Computed values

crystal  symmetry  system  method  remark  result
Ga dangling bond (two As and one O neighbours) near the interface of Al2O3 on Ga-terminated GaAs(001)  -  0.8 Å into the GaAs from interface 1, the upper cation-terminated (001) face of GaAs against Al2O3, total charge 0, reaction: Ga• + H2O → Ga-OH + H  RPBE  one path at one site in one model; the released atom ends up bonded, not free; an end point may not be fully relaxed; the path dips below its start; the products have a lower arrangement; not checked against measurements  ΔE_rxn 0.14 eV
interstitial H in amorphous InGaZnO4  -  -  r²SCAN  a learned potential made the glass; not checked against measurements; the RPA puts such levels lower in energy; some of its traps are shallow in r2SCAN, and may ionise in a larger cell  σ[ε(+1/-1)], site-to-site 0.19 eV; transition energy E(+1/-1), standard deviation over sites, after any downhill jump in each charge state 0.19 eV
I atom elimination from MoI2 upon gas-phase electron capture to leave the MoI⁻ anion  -  -  CCSD(T)//ωB97X-D3(BJ)  not checked against measurements  thermochemical onset at 0 K 1.05 eV
diamond (carbon)  -  W on a lattice site (W(C)), charge-neutral, N↑ − N↓ = 2  HSE06  from a small supercell, whose images affect the defect strongly  nearest-neighbor W–C distance (4 C atoms) 1.86 Å; spring constant along the W–C axis for each of the 4 nearest C atoms 37.8 eV/Å²
hydroxyl-covered (0001) face of alpha-Al2O3 with 15.3 bridged OH groups/nm²  -  band of the bend of CH bonded to two C (mixed with the C-C stretch of CH bonded to two C; the highest in wavenumber of 7 such; one mode per cell) at the reacting site after the step O-H* + Hf(MeCp)2Me(OMe) → O-Hf(MeCp)2(OMe)* + CH4, cell covering 1.4 square nanometres  rev-vdW-DF2  not checked against measurements; the product may have lower forms  IR band intensity per simulation cell (electric field along the surface normal) 3.8 km/mol
germanium telluride (GeTe)  R3m, #160  polar rhombohedral structure, in tension along [0001], other stresses relaxed  r²SCAN  -  interatomic distance of the most elongated Ge-Te neighbor pair at 0% strain in tension 3.297 Å; interatomic distance of the most elongated Ge-Te neighbor pair at 1% strain in tension 3.317 Å; interatomic distance of the most elongated Ge-Te neighbor pair at 2.5% strain in tension 3.351 Å; interatomic distance of the most elongated Ge-Te neighbor pair at 5% strain in tension 3.408 Å; interatomic distance of the most elongated Ge-Te neighbor pair at 6.2% strain in tension 3.436 Å; interatomic distance of the most elongated Ge-Te neighbor pair at 6.9% strain in tension 3.450 Å
α-cristobalite SiO2(101) with 4.9 single silanols per nm²  -  C atom (in a molecule with no bond to the surface; bonded to 3 H and C) of intact adsorbed EtCOOH, coverage 0.61 per nm²  r²SCAN ΔSCF on r²SCAN+rVV10 geometries  its lab check passed, but had no case like this  C 1s XPS peak position on a binding-energy scale zeroed at the adsorbate-free surface's vacuum level and calibrated with one measured line 290.62 eV
gas-phase reaction Sn(OiPr)4 + H2S → Sn(OiPr)3(SH) + iPrOH  -  -  transition-state theory on ωB97M-V//PBE0-D3(BJ)  not checked against measurements; the barrier from the reactants' complex may be much higher  log10 k_eff (s⁻¹) per molecule at 100 Pa co-reactant pressure and 200 °C 1.6; log10 k_eff (s⁻¹) per molecule at 100 Pa co-reactant pressure and 300 °C 1.8; log10 k_eff (s⁻¹) per molecule at 100 Pa co-reactant pressure and 400 °C 2.0
amorphous indium gallium zinc oxide with an atomic ratio of In:Ga:Zn = 5:1:6  -  O atom (neighbours Ga at 1.88 Å (which has 4 O), Zn at 2.02 Å (4 O), In at 2.15 Å (6 O), Zn at 2.19 Å (5 O)), defect-free quenched configuration #2, spectral broadening 1 eV, measured ZnO peak used as the energy calibration standard  r²SCAN with a full core hole  such values missed their lab check; a learned potential made the glass  rising-edge energy at 0.25 Mb in the O K-edge absorption spectrum 532.32 eV; O K-edge XAS centroid (528–548 eV) 538.36 eV; O K-edge XAS peak position (1st of 2 peaks) 535.0 eV; photon energy of O K-edge absorption peak 2 of 2 538.7 eV
gaseous Ni(CO)3(NH3)⁺  -  doublet, cation of: amminetricarbonylnickel  ωB97X-D3(BJ)  -  zero-point vibrational energy 1.677 eV
dissociative electron ionisation of an isolated LaI2(OH) molecule giving neutral LaI(OH), I⁺ and 2 outgoing electrons  -  -  CCSD(T)//ωB97X-D3(BJ)  not checked against measurements; includes a large, rough spin-orbit shift  thermochemical onset at 0 K 14.14 eV
HfSiO4  I41/amd  vacancy of Si, charge 0, spin 1, about C1 symmetry, nucleus: Hf with 8 O at 1.97 to 2.36 Å, 4.19 Å from the atom with the most spin  HSE06  a lower, rearranged state exists; the state is in doubt; the isotropic part lacks core polarization  ¹⁷⁷Hf A-tensor eigenvalue of smallest magnitude 5.46 MHz; hafnium-177 hyperfine interaction tensor eigenvalue with the middle absolute value 5.51 MHz; principal component of A(¹⁷⁷Hf) with the largest absolute value 7.39 MHz
amorphous indium gallium zinc oxide with an atomic ratio of In:Ga:Zn = 4:1:1  -  In atom (bonded to 6 O; 3.34 Å from the defect) at an O vacancy (charge +2; the missing O was bonded to 3 In and 1 Ga; nearest metals Ga at 1.6 Å, In at 2.1 Å, In at 2.5 Å, In at 2.8 Å and In at 3.3 Å)  r²SCAN  such values missed their lab check, which had only other elements; a learned potential made the glass  nuclear quadrupole interaction constant C_Q(¹¹⁵In) -81 MHz; EFG asymmetry parameter η 0.31
gas-phase dissociation Mo(CO)4(PMe3)⁺ → Mo(CO)3(PMe3)⁺ + CO  -  -  ωB97M-V//ωB97X-D3(BJ)  not checked against measurements; far from the other functionals  D(0 K) 1.39 eV
titanium (Ti)  P63/mmc, #194  Co_Ti at the prismatic ⟨a⟩ edge dislocation, b = 1/3⟨11-20⟩, line direction [0001], slip plane (1-100), one defect per 9.2 Å of dislocation line  PBEsol  the same calculation in r2SCAN missed its lab check in other metals  defect–dislocation interaction energy, with attraction counted as positive 1.12 eV
antiferroelectric lead zirconate  -  substitutional Ca impurity at the Pb site (Ca(Pb)), Wyckoff position 4h, coordinated by 8 O at 2.73 Å on average  r²SCAN with HSE06 band edges  may be too deep; such peaks were too low in GaN  luminescence band maximum for radiative capture of a hole by the defect with charge -2 2.46 eV